DFT results

PET-MAD-S 1.6 (machine-learned potential) predicts that BST50 in Fm-3m, cubic (remark: doubtful: the cell and its end members may not have kept one structure) has an energy relative to the composition-weighted average of SrTiO3 and BaTiO3 in their I4/mcm forms of 7.996 meV/atom.